Simulation summary

[PET-OMAD-S (machine-learned potential)] Ag3PSe4 [I-42m], Au-for-Ag substitution (site 1 of 2), 1 in 12: energy of substitution = 0.45 eV
[r2SCAN+D3(BJ)-ATM+SOC] Ti5In2 [C2/m], neutral H interstitial, 28-atom cell, Ti-rich (remark: doubtful: it includes the strain energy of another functional's geometry): E_form = -0.91 eV